Compound  Space group  Case  Theory  Remark  Result  measured
surface reaction MoHO₂Br* + H* ⟶ MoO₂Br* + H₂* on the Mo(110) slab  -  -  rev-vdW-DF2  -  stretched Mo-H bond length in the TS geometry (bond breaking) 3.01 Å; TS distance of the nascent H–H bond 0.97 Å; TS imaginary mode frequency with a frozen slab (absolute value) 355 cm-1; total net Bader charge of the adsorbed species in the TS geometry -2.22 e; zero-point energy contribution to the forward activation barrier -0.06 eV  -
IGZO  P2/m  nearest-neighbor Fᵢ–Hᵢ pair, ordered cation arrangement, net magnetization 2 μB (q = +2), 1 μB (q = +1)  hybrid DFT (HSE06)  the same atoms are lower as another defect; from an extrapolated curve; such values missed their lab check  Franck–Condon energy E_FC in final charge state +2, from the ground-state geometry of initial charge state +1 1.04 eV; Huang–Rhys factor in charge state +2, starting from the geometry of charge state +1 33  -
ruthenium aluminide  Pm3̄m  solute Sn atoms, chemical-potential range limited by precipitation of the pure elements or by vacancies forming spontaneously, without other compounds as competing phases  DFT (r2SCAN)  this method missed its lab check; this route is in doubt  activation energy for Al-vacancy-mediated diffusion at equilibrium under Ru-rich conditions, referenced to the most stable site 5.57 eV; activation energy for Al-vacancy-mediated diffusion at equilibrium under Al-rich conditions, referenced to the most stable site 8.62 eV  -
C₂H₂ adsorbed on the amorphous Al₂O₃ surface carrying 7.2 OH per square nanometre  -  coverage 0.90 per nm², reacted: C2H3O (with OH from the surface, on Al)  RPBE-D3//r²SCAN+rVV10  not checked against measurements; one small patch, and a learned potential made the glass; the surface is metastable, as it has a lower form; other products may be lower  adsorption energy of the reacted state relative to the gas-phase molecule (negative if exothermic) -0.70 eV  -
non-crystalline In-Zn oxide of metal composition In:Zn = 1:5  -  Zn atom (bonded to 5 O; to 4 O without the defect; 2.44 Å from the defect) at interstitial H (charge +1; as a hydroxyl; nearest metals Zn at 2.4 Å, Zn at 2.4 Å, Zn at 2.4 Å, Zn at 2.5 Å and Zn at 2.5 Å)  LAK on r²SCAN geometries  such values missed their lab check; a learned potential made the glass  ⁶⁷Zn quadrupolar coupling constant C_Q 20.0 MHz  -
hexagonal close-packed rhenium  -  -  DFT-PBEsol  the lattice has imaginary phonons at 295 K in one or more functionals  a-axis length 2.751 Å; unit-cell edge length c 4.4421 Å  a = 2.75 Å (hcp, 298 K)
perovskite BaTiO3 with 4 Zr for Ti in 8 formula units  -  one quasi-random cell, stress-free, space group Cc, pseudocubic axes a ≤ b ≤ c  PBEsol on r²SCAN+rVV10 geometries  this method missed its lab check  ε_∞,aa 5.36; high-frequency dielectric constant along b 5.32; ε_∞ (E ∥ c) 5.32  -
TiN(100) (clean surface)  -  N atom (bonded to 2 C and Hf, and to Ti of the surface; N-C 1.46 to 1.47 Å, N-Hf 2.29 Å, N-surface Ti 2.28 Å; one of 2 alike) of intact adsorbed HfCp(NMe2)3, 0.86 nm⁻² coverage  RPBE ΔSCF on r²SCAN+rVV10 geometries  not checked against measurements; the hole is probably overscreened in this small cell  work-function-corrected N 1s BE shift (adsorbate-free surface Φ added) relative to N coordinated to 2 C and one Hf in tris(dimethylamino)cyclopentadienylhafnium vapor -1.16 eV  -
binding of HSO₄⁻ to [Hf(SO₄)(OH)₂(H₂O)₃] in water with uptake of one H⁺ to form [Hf(SO₄)₂(H₂O)₄] and H₂O  -  ligand, in any protonation state: sulfate  PBE0-D3(BJ)/SMD//B3LYP-D4 with no outer waters and a literature proton hydration energy  not checked against measurements, and ωB97M-V/SMD's mean absolute error on binding constants is 8.1 log units  base-10 logarithm of the equilibrium constant at 25 °C 6.2  -
polar orthorhombic (Pca21) HfO2 with In on 6.25% of the cation sites and compensating vacancies on 1.56% of the O sites  -  stress-free, one quasi-random Hf30In2O63 cell, uniform polarization reversal through the tetragonal structure  DFT (r2SCAN)  the same calculation in r2SCAN+rVV10 missed its lab check; real films switch at far lower fields  intrinsic E_c from the steepest slope of the path (forward) 16.1 MV/cm; backward intrinsic coercive field (maximum-slope estimate from the switching path) 16.3 MV/cm  -
the gas-phase ion-pair formation e⁻ + mmp → Me2CO⁺ + CH2OMe⁻ (rearranged) + e⁻  -  parent molecule: 1-methoxy-2-methyl-2-propoxyl radical  r²SCAN-D4//ωB97X-D3(BJ)  not checked against measurements  0 K thermochemical threshold energy 7.62 eV  -
hexagonal lanthanum(III) oxide  -  nearest-neighbor Fe(La)–V(La) pair, lowest-energy state along the hop path  DFT-PBEsol  a rival form or path lies close; the supercell may bias an open shell's anisotropy; not checked against measurements  P_min (q = -3, E_F at VBM), lowest principal value of the elastic dipole tensor P_ij (P > 0 for expansion) -6.9 eV; intermediate principal component of the defect elastic dipole in charge state -3, Fermi energy at the valence-band maximum, positive for a defect that expands the host -3.2 eV; largest principal value of the elastic dipole tensor in charge state -3 with the Fermi level at the VBM (positive for lattice expansion) 2.4 eV  -
gaseous Cu(acac)(CO)  -  name: (acetylacetonato)(carbonyl)copper  ωB97X-D3(BJ)  -  Hirshfeld charge of the copper atom 0.42 e; net charge on the acac moiety from Hirshfeld population analysis -0.42 e; CO ligand charge (Hirshfeld) 0.00 e  -
the gas-phase reaction TiH4 + NH3 → TiH3(NH2) + H2  -  -  r²SCAN-D4//PBE0-D3(BJ)  not checked against measurements; the reactants first form a complex; the barrier from the reactants' complex may be much higher  ΔH^‡ at 298 K for one step, referenced to isolated reactants -51.8 kJ/mol  -
amorphous SiCN:H with a hydrogen content of 39 at.% (simulation cell Si₃₆N₂₂C₂₈H₅₄)  -  reaction Si-C + H2O → Si-OH + H-C of one molecule with one Si-C bond, attack at Si bearing 1 H, 1 N and 2 C, on one 1.89 Å bond picked for its low-lying product, the leaving C linked to 1 H and 3 Si at 90°, 110° and 146° to the bond  PBE0-D3(BJ) on r²SCAN+rVV10 geometries  the glass is a bond-switching model  calculated E_g(Γ) before the molecule arrives 5.49 eV; calculated E_g (supercell, Γ, pre-reaction complex) 5.42 eV; calculated E_g (Γ point, TS) 5.59 eV; calculated supercell band gap at Γ in the product state 5.41 eV  -
amorphous indium gallium zinc oxide with an atomic ratio of In:Ga:Zn = 1:3:6  -  Zn atom (neighbours O at 1.95, 1.96, 2.14 and 2.18 Å; nearest metal Zn at 2.91 Å; 1.96 Å from the defect) at an O vacancy (charge +1; the missing O was bonded to 4 Zn; nearest metals Zn at 1.9 Å, Zn at 2.0 Å, Zn at 2.3 Å, Zn at 2.5 Å and Zn at 2.6 Å)  HSE06 on r²SCAN geometries  not checked against measurements; a learned potential made the glass; it may ionize in a larger cell; the isotropic part lacks core polarization; this form is never the stable one in HSE06  ⁶⁷Zn isotropic hyperfine parameter A_iso 133 MHz; smallest-magnitude principal value of the ⁶⁷Zn hyperfine tensor 126 MHz; principal ⁶⁷Zn HFCC (middle in magnitude) 128 MHz; principal ⁶⁷Zn HFCC (largest in magnitude) 143 MHz  -
glassy AlOF  -  reaction Al* + 3 F* + HCl(g) → Al vacancy + AlF2Cl(g) + HF(g) at a top Al atom (originally bonded to 4 F and 2 O), rebuilt surface structure, A_cell = 1.39 nm²  HSE06-D3(BJ)//r²SCAN+rVV10  r2SCAN+rVV10 missed its lab check on which materials etch; one site of one small amorphous model  net reaction energy per atom removed 5.43 eV  -
intermetallic Ru₂Al₃  I4/mmm  diffusion of interstitial chlorine, at the highest saddle for diffusion within the (001) plane, Cl next to 5 Al and 1 Ru, host Ru displaced off the lattice sites  DFT (r2SCAN)  -  partial charge on chlorine from Bader analysis -1.34 e; Cl Bader volume 16.3 Å3  -
the reaction cyclo[CCCH2CH2CCCH2CH]* → CCH2CH2CCCH2CHC* on Ru(0001)  -  -  RPBE//rev-vdW-DF2  -  reaction barrier measured from the adsorbed reactant 0.41 eV  -
gas-phase reaction NbO(OtBu)3 → NbO(OtBu)2 + OtBu  -  -  a collision-limit estimate on r²SCAN-D4//PBE0-D3(BJ)  not checked against measurements  log10 of the upper limit to the high-pressure-limit rate constant (s⁻¹) at 200 °C -28.7; log10 of the upper limit to the high-pressure-limit rate constant (s⁻¹) at 300 °C -20.0; log10 of the upper limit to the high-pressure-limit rate constant (s⁻¹) at 400 °C -13.9  -
gaseous RhCl(CO)  -  name: carbonylchlororhodium  r²SCAN-D4//ωB97X-D3(BJ)  the singlet is spin-contaminated, so the true gap may differ much; a ground state's spin is unsure  ΔE_elec(singlet − triplet) 0.22 eV  -
breaking of the silicon-silicon bond in SiH₂(SiH₃)-SiH₃ (a molecular model of silicon) by liquid water  -  3 additional explicit water molecules, pure water, direct pathway without an adduct, not the lowest path found  r²SCAN-D4/SMD//B3LYP-D4  this method missed its lab check  free energy of activation ΔG_act (25 °C, max. rise from reactants or any prior minimum) 134.7 kJ/mol  -
(111) SrTiO₃/CaZrO₃ perovskite SL  -  1 and 1 cation planes in turn, stress-free, space group Pc, pseudocubic axes a ≤ b ≤ c  DFT-PBEsol  not checked against measurements; the cell is polar, so this may be a frozen ferroelectric's response; omits the quantum motion that keeps real SrTiO3 non-polar  point-charge polarization with formal ionic charges 3.2 μC cm⁻²  -
OH-terminated amorphous SiO₂ (4.1 OH nm⁻²)  -  band of the bend of OH bonded to Si (the lower in wavenumber of 2 such; one mode per cell) at the reacting site after the step O-H* + SiMe3(NMe2) → O-SiMe2(NMe2)* + CH4, in-plane cell area of 1.5 nm²  rev-vdW-DF2  such values missed their lab check in r2SCAN+rVV10; one small patch, and a learned potential made the glass; the product may have lower forms  harm. freq. 1055 cm-1  -
bare tungsten(110)  -  reaction MoO2Cl2 → MoOCl2* + O* at a full inhibitor layer of butylphosphonic acid (bound by BuPO3H2 → PC4H10O3* + ½ H2; 5.4 per nm²), 1.48 nm² periodic slab, gas held at 10 Pa  transition-state theory on r²SCAN+rVV10  not checked against measurements; a higher saddle may lie on the way; from a constrained structure, not a true saddle; other bonds change too; the adsorbed precursor is ionized, so this holds only at about one per cell; the inhibitors move aside, over an unknown barrier; the top may be a constrained point on the way into the layer; with estimated vibrations  Arrhenius activation energy of the reaction from the adsorbed state at 400 °C 1.81 eV; log10 of the prefactor of the reaction from the adsorbed state in s⁻¹ at 400 °C 12.0; log10 of the rate constant from the adsorbed state in s⁻¹ at 400 °C -1.5; log10(r_fwd / s⁻¹) per site at 400 °C, reverse reaction neglected -6.7  -
perovskite polymorph of NaTaO₃  -  (001) film at -3% biaxial strain, space group Pna21  HSE06 on r²SCAN+rVV10 geometries  not checked against measurements  calculated E_gap 4.4 eV  -
substrate-free MoS₂ monolayer with sulfur vacancies on 1/16 of its top-face S sites and adsorbed Si₂H₆  -  coverage 0.72 per nm², reacted: split into SiH2 (on Mo) and SiH4 (unbound), 1 Si-H and 1 Si-Si bonds opened and 1 Si-H bond formed  r²SCAN+rVV10  not checked against measurements; other products may be lower  adsorption energy of the reacted state relative to the gas-phase molecule (negative if exothermic) -1.15 eV  -
bare Cu(111)  -  reaction EtI → C2H4I* + H* (by C-H scission; EtI = iodoethane), 0.88 nm² cell  optB88-vdW//r²SCAN+rVV10  not checked against measurements  reaction energy with the products still adsorbed and the surface annealed, referenced to the separated reactants 0.09 eV  -
amorphous HfO2 with 6.7 OH per nm²  -  I atom (bonded to Hf, and to Hf of the surface) of intact adsorbed HfI4, coverage 0.84 per nm²  PBEsol ΔSCF on r²SCAN+rVV10 geometries  not checked against measurements; one small patch, and a learned potential made the glass  I 3d5/2 XPS chemical shift referenced to the I atom bonded to Hf in the free HfI₄ molecule -2.73 eV  -
the reaction CH3CH2CH* → CH3CH2C* + H* on Al/Sc-terminated Al3Sc(111)  -  -  r²SCAN+rVV10//rev-vdW-DF2  not checked against measurements  reaction energy with each species adsorbed separately 0.64 eV  -
molybdenum disilicide  I4/mmm  unsupported (110) film with a thickness of 1.36 nm, made, [11̄1̄] transport, 6 ML slab, 300 K  PBEsol on rescaled r²SCAN geometries  not checked against measurements  conductance per unit width in the ballistic limit (Fermi energy shifted by -0.2 eV) 6.17 G₀/nm; conductance per unit width in the ballistic limit (Fermi energy shifted by -0.1 eV) 5.42 G₀/nm; conductance per unit width in the ballistic limit (Fermi energy shifted by +0.1 eV) 6.41 G₀/nm; conductance per unit width in the ballistic limit (Fermi energy shifted by +0.2 eV) 6.50 G₀/nm  -
amorphous indium gallium zinc oxide with an atomic ratio of In:Ga:Zn = 5:1:6  -  Zn atom (neighbours O at 1.97, 1.97, 1.98 and 2.11 Å; nearest metal Zn at 2.79 Å; 2.51 Å from the defect) at an O vacancy (charge +2; the missing O was bonded to 1 In and 3 Zn; nearest metals Zn at 1.8 Å, Zn at 2.4 Å, Zn at 2.5 Å, Zn at 2.9 Å and In at 3.2 Å)  HSE06 ΔSCF on r²SCAN geometries  not checked against measurements; a learned potential made the glass; without the cell's charged background, about 0.2 eV higher per unit of positive charge  Zn 2p core-level binding energy shift relative to the Zn average in the defect-free film 0.02 eV  -